Q: What does PET-OMat-S (machine-learned potential) give for InGaS3 (R3c)?
A: The formation enthalpy is -0.49 eV/atom.

Task: estimate the PET-MAD-S 1.6 (machine-learned potential) result for trigonal GaScBN<sub>3</sub> (#156).
Answer: formation enthalpy -0.80 eV/atom